formula & symmetry & functional & remark & result \\
\hline
Ba$_2$BO$_3$Br & P-3m1 & HISS+SOC & - & elastic constant C$_{44}$ 15.46 GPa; ν$_H$ 0.299; polycrystalline longitudinal sound velocity 4.087 km s⁻¹; speed of sound (shear waves, polycrystal) 2.187 km s⁻¹; Debye characteristic temperature from elastic data 264.8 K \\
Cd$_2$Mg$_5$Se$_7$ & R3m & MACE-MPA-0+D3(BJ) (machine-learned potential) & - & elastic constant C$_{44}$ 13.30 GPa; ν$_H$ 0.357; polycrystalline longitudinal sound velocity 4.193 km s⁻¹; speed of sound (shear waves, polycrystal) 1.978 km s⁻¹; Debye characteristic temperature from elastic data 221.2 K \\
Sc$_3$In$_3$ZrSe$_8$ & R-3m & PBEsol & - & elastic constant C$_{44}$ 27.24 GPa; ν$_H$ 0.214; polycrystalline longitudinal sound velocity 3.797 km s⁻¹; speed of sound (shear waves, polycrystal) 2.290 km s⁻¹; Debye characteristic temperature from elastic data 256.9 K \\
SrPH & R3m & PET-OMat-S (machine-learned potential) & - & elastic constant C$_{44}$ 28.52 GPa; ν$_H$ 0.251; polycrystalline longitudinal sound velocity 4.460 km s⁻¹; speed of sound (shear waves, polycrystal) 2.571 km s⁻¹; Debye characteristic temperature from elastic data 307.9 K \\
MgCd$_2$Zn$_3$Se$_6$ & P3m1 & PET-MAD-S 1.6 (machine-learned potential) & - & elastic constant C$_{44}$ 17.26 GPa; ν$_H$ 0.327; polycrystalline longitudinal sound velocity 3.998 km s⁻¹; speed of sound (shear waves, polycrystal) 2.025 km s⁻¹; Debye characteristic temperature from elastic data 230.2 K \\
InGa$_5$BP$_7$ & R3m & PET-OMAD-S (machine-learned potential) & - & elastic constant C$_{44}$ 40.29 GPa; ν$_H$ 0.270; calculated Vickers hardness (empirical relation) 6.660 GPa; polycrystalline longitudinal sound velocity 5.772 km s⁻¹; speed of sound (shear waves, polycrystal) 3.242 km s⁻¹; Debye characteristic temperature from elastic data 398.8 K \\
CuHg$_2$BSe$_4$ & I-4 & PBEsol & - & elastic constant C$_{44}$ 33.29 GPa; ν$_H$ 0.343; polycrystalline longitudinal sound velocity 3.683 km s⁻¹; speed of sound (shear waves, polycrystal) 1.799 km s⁻¹; Debye characteristic temperature from elastic data 215.0 K \\
Mg$_2$GeSiP$_4$ & I-4 & MACE-MPA-0 (machine-learned potential) & - & elastic constant C$_{44}$ 42.40 GPa; ν$_H$ 0.336; polycrystalline longitudinal sound velocity 6.668 km s⁻¹; speed of sound (shear waves, polycrystal) 3.313 km s⁻¹; Debye characteristic temperature from elastic data 396.8 K \\
CaTiNiAs$_2$ & I-4m2 & PET-OMat-S (machine-learned potential) & - & elastic constant C$_{44}$ 12.80 GPa; ν$_H$ 0.368; polycrystalline longitudinal sound velocity 4.243 km s⁻¹; speed of sound (shear waves, polycrystal) 1.941 km s⁻¹; Debye characteristic temperature from elastic data 243.1 K \\
H$_4$SnNBr$_3$ & R3 & MACE-MPA-0 (machine-learned potential) & - & elastic constant C$_{44}$ 3.62 GPa; ν$_H$ 0.343; polycrystalline longitudinal sound velocity 2.285 km s⁻¹; speed of sound (shear waves, polycrystal) 1.117 km s⁻¹; Debye characteristic temperature from elastic data 130.8 K \\
CaCu$_2$Si & P6$_3$/mmc & PET-MAD-S 1.6 (machine-learned potential) & - & elastic constant C$_{44}$ 21.64 GPa; ν$_H$ 0.253; polycrystalline longitudinal sound velocity 5.323 km s⁻¹; speed of sound (shear waves, polycrystal) 3.061 km s⁻¹; Debye characteristic temperature from elastic data 386.6 K \\
In4PBiSb2 & R3m & PET-OMAD-S (machine-learned potential) & - & elastic constant C$_{44}$ 17.32 GPa; ν$_H$ 0.301; polycrystalline longitudinal sound velocity 3.392 km s⁻¹; speed of sound (shear waves, polycrystal) 1.809 km s⁻¹; Debye characteristic temperature from elastic data 187.8 K \\
Ca$_6$MgCd$_3$InGa & I4mm & SevenNet-l3i5 (machine-learned potential) & - & elastic constant C$_{44}$ 20.32 GPa; highest zone-center phonon frequency of the computed cell 172.1 cm^-1; ΔE$_{mix}$ vs. I4mm Ca$_6$MgCd$_3$Ga$_2$ and I4mm Ca$_6$MgCd$_3$In$_2$ 4.228 meV atom⁻¹; ν$_H$ 0.299; polycrystalline longitudinal sound velocity 3.613 km s⁻¹; speed of sound (shear waves, polycrystal) 1.934 km s⁻¹ \\
BaCdO2 & P3121 & MACE-MPA-0 (machine-learned potential) & - & elastic constant C$_{44}$ 13.72 GPa; ν$_H$ 0.398; polycrystalline longitudinal sound velocity 3.900 km s⁻¹; speed of sound (shear waves, polycrystal) 1.605 km s⁻¹; Debye characteristic temperature from elastic data 197.4 K \\
PtNiSi & F-43m & r2SCAN & - & elastic constant C$_{44}$ 63.40 GPa; ν$_H$ 0.390; polycrystalline longitudinal sound velocity 4.928 km s⁻¹; speed of sound (shear waves, polycrystal) 2.095 km s⁻¹; Debye characteristic temperature from elastic data 293.5 K \\
ZnPbP2 & I-42d & SevenNet-l3i5+D3(BJ) (machine-learned potential) & - & elastic constant C$_{44}$ 30.97 GPa; highest zone-center phonon frequency of the computed cell 305.0 cm^-1; ν$_H$ 0.323; polycrystalline longitudinal sound velocity 3.832 km s⁻¹; speed of sound (shear waves, polycrystal) 1.958 km s⁻¹; Debye characteristic temperature from elastic data 226.5 K \\
ZrMg2Ga & I4/mmm & HSEsol & - & elastic constant C$_{44}$ 27.72 GPa \\
Ni$_5$Sn & R32 & MACE-MPA-0 (machine-learned potential) & - & elastic constant C$_{44}$ 52.65 GPa; ν$_H$ 0.339; polycrystalline longitudinal sound velocity 5.224 km s⁻¹; speed of sound (shear waves, polycrystal) 2.578 km s⁻¹; Debye characteristic temperature from elastic data 373.8 K \\
Sc2O2S & P-3m1 & PET-OMat-S+D3(BJ) (machine-learned potential) & - & elastic constant C$_{44}$ 91.18 GPa; ν$_H$ 0.276; polycrystalline longitudinal sound velocity 7.963 km s⁻¹; speed of sound (shear waves, polycrystal) 4.431 km s⁻¹; Debye characteristic temperature from elastic data 618.3 K \\
Al$_4$Sn$_2$TeS & I-4 & PET-MAD-S 1.6 (machine-learned potential) & - & elastic constant C$_{44}$ 34.86 GPa; ν$_H$ 0.264; polycrystalline longitudinal sound velocity 4.663 km s⁻¹; speed of sound (shear waves, polycrystal) 2.639 km s⁻¹; Debye characteristic temperature from elastic data 290.1 K \\
Sr$_2$BiSbO$_6$ & R-3 & SevenNet-l3i5 (machine-learned potential) & - & elastic constant C$_{44}$ 43.17 GPa; highest zone-center phonon frequency of the computed cell 657.6 cm^-1; ν$_H$ 0.324; polycrystalline longitudinal sound velocity 5.296 km s⁻¹; speed of sound (shear waves, polycrystal) 2.705 km s⁻¹; Debye characteristic temperature from elastic data 363.3 K \\
Ti$_4$CuC$_2$Sb & P-6m2 & PET-OMat-S (machine-learned potential) & doubtful: the cell is unstable against strain in DFT & elastic constant C$_{44}$ 50.22 GPa; ν$_H$ 0.309; polycrystalline longitudinal sound velocity 5.944 km s⁻¹; speed of sound (shear waves, polycrystal) 3.126 km s⁻¹; Debye characteristic temperature from elastic data 431.1 K \\
half-Heusler HfPtGe & F-43m & PBEsol & - & elastic constant C$_{44}$ 83.68 GPa; ν$_H$ 0.324; polycrystalline longitudinal sound velocity 4.419 km s⁻¹; speed of sound (shear waves, polycrystal) 2.254 km s⁻¹; Debye characteristic temperature from elastic data 282.2 K \\
Ta$_2$Ti$_3$Ni & R-3m & MACE-MPA-0 (machine-learned potential) & - & elastic constant C$_{44}$ 53.74 GPa; ν$_H$ 0.324; polycrystalline longitudinal sound velocity 4.612 km s⁻¹; speed of sound (shear waves, polycrystal) 2.355 km s⁻¹; Debye characteristic temperature from elastic data 311.9 K \\
B2 InLa & - & r2SCAN & - & elastic constant C$_{44}$ 40.02 GPa; ν$_H$ 0.309 \\
BeHg$_3$S$_4$ & P-43m & PBEsol & - & elastic constant C$_{44}$ 32.29 GPa; ν$_H$ 0.348; polycrystalline longitudinal sound velocity 3.757 km s⁻¹; speed of sound (shear waves, polycrystal) 1.812 km s⁻¹; Debye characteristic temperature from elastic data 216.7 K \\
Mg$_4$ZrAg & P4/mmm & MACE-MPA-0 (machine-learned potential) & - & elastic constant C$_{44}$ 47.38 GPa; ν$_H$ 0.328; polycrystalline longitudinal sound velocity 4.504 km s⁻¹; speed of sound (shear waves, polycrystal) 2.280 km s⁻¹; Debye characteristic temperature from elastic data 275.7 K \\
Ba2Au3 & R-3m & MACE-MPA-0 (machine-learned potential) & - & elastic constant C$_{44}$ 16.32 GPa; ν$_H$ 0.318; polycrystalline longitudinal sound velocity 2.392 km s⁻¹; speed of sound (shear waves, polycrystal) 1.236 km s⁻¹; Debye characteristic temperature from elastic data 127.8 K \\
CuIn$_2$AsS$_2$ & I-4m2 & vdW-DF2 & - & elastic constant C$_{44}$ 26.84 GPa; ν$_H$ 0.306; polycrystalline longitudinal sound velocity 4.002 km s⁻¹; speed of sound (shear waves, polycrystal) 2.117 km s⁻¹; Debye characteristic temperature from elastic data 236.1 K \\
ScHfAuZn & P4mm & PBEsol & - & elastic constant C$_{44}$ 64.42 GPa; intraband plasma frequency ω$_p$ (isotropic average) 3.577 eV; in-plane Drude plasma frequency 3.735 eV; c-axis Drude plasma frequency 3.237 eV; directionally averaged resistivity–mean free path product 13.61 10⁻¹⁶ Ω m²; ρλ perpendicular to the c-axis 12.65 10⁻¹⁶ Ω m² \\
CsNaMg$_2$Bi$_2$ & P4mm & PET-OMat-S (machine-learned potential) & - & elastic constant C$_{44}$ 3.88 GPa; ν$_H$ 0.248 \\
ZrTi$_3$Sb$_2$P$_2$ & P3m1 & PET-OMat-S (machine-learned potential) & - & elastic constant C$_{44}$ 102.7 GPa; ν$_H$ 0.261; polycrystalline longitudinal sound velocity 5.794 km s⁻¹; speed of sound (shear waves, polycrystal) 3.294 km s⁻¹; Debye characteristic temperature from elastic data 408.9 K \\